DFT results

* ordered Sc0.4Ga0.6N (Imm2), on the lattice of Sc2Al3N5: optB88-vdW computed band gap 2.52 eV